First-principles data

When In3GaSe3S in P3m1 (under biaxial strain of +3% in the (0001) plane, other dimensions fixed) is calculated with r2SCAN+rVV10, the wavenumber of the lowest-lying optical phonon at the Brillouin zone centre (negative if imaginary) is 16.78 cm-1.
We ran PET-MAD-S 1.6+D3(BJ) (machine-learned potential) on In3GaSe2S2 in P3m1 and found that its polycrystalline shear modulus in the Voigt-Reuss-Hill approximation is 16.92 GPa, its Hill Young's modulus E_H is 42.99 GPa, its elastic stiffness constant C11 is 79.65 GPa, its elastic stiffness constant C12 is 27.03 GPa, its elastic stiffness constant C13 is 12.71 GPa and its elastic stiffness constant C33 is 39.20 GPa.
When tetragonal PbTiO3 in P4mm (+2.4% uniaxial strain along [110]) is calculated with AM05, the theoretical minimum direct band gap is 2.446 eV.
We ran PET-OMat-S (machine-learned potential) on In2NAs in R3m (-1% biaxial strain parallel to (0001)) (remark: without LO-TO splitting) and found that its highest phonon wavenumber at q = 0 (without LO–TO splitting) is 450 cm-1.
When W2RuFe3 in Ama2 (-1% biaxial strain parallel to (010)) is calculated with DFT-PBEsol, the net spin moment is 0.4 Bohr magnetons per atom.
When Nb2CuAl in Pmmm is calculated with DFT-PBEsol, the E_form is -0.1 eV/atom.
We ran SevenNet-0 (machine-learned potential) on strontium plumbate in Imma and found that its wavenumber of the lowest-lying optical phonon at the Brillouin zone centre (negative if imaginary) is -43.88 cm-1.
We ran SCAN on Y2GaVO7 in Cm (remark: doubtful: it includes the strain energy of another functional's geometry) and found that its E_form is -3.2 eV/atom.
When BaCaTi2O6 in I-42m (+3.6% biaxial strain parallel to (100)) is calculated with DFT-r2SCAN, the cell volume per atom is 13 Å^3/atom.
When CoAg2Cu in Ama2 (+2% [010] uniaxial strain) is calculated with DFT-PBEsol, the net spin moment is 0.4 Bohr magnetons per atom.
We ran HSE06@PBE on tungsten difluoride dioxide in Pmc21 and found that its theoretical band gap E_g is 3.7 eV.
When BaMgTe2O7 in Ama2 (+1.5% [100] uniaxial strain) is calculated with DFT-PBEsol, the effective mass of electrons is 1.12 m_0.
We ran DFT-PBE on ScBi2GaO6 in R3 (-1.5% [0001] uniaxial strain) and found that its cell volume per atom is 13 Å^3/atom.
When Ca3LaTa3O12 in R3m is calculated with SevenNet-0 (machine-learned potential), the wavenumber of the lowest-lying optical phonon at the Brillouin zone centre (negative if imaginary) is -193.7 cm-1.
We ran DFT (LDA) on manganese chloride in R-3m (in the unit cell of CoCl2) and found that its B_0 is 63 GPa. As measured, unstrained MnCl2 (R-3m) has a bulk modulus of 17.8 GPa.
When a sheet of W2SSe3 (+1.6% uniaxial strain in its plane, at right angles to a shortest lattice vector, other dimensions held) is calculated with DFT-r2SCAN, the average nearest-neighbor distance is 2.477 Å, the distance between the outermost atomic planes is 3.360 Å, the min. Se–1NN distance is 2.531 Å and the maximum first-shell bond length around selenium is 2.559 Å.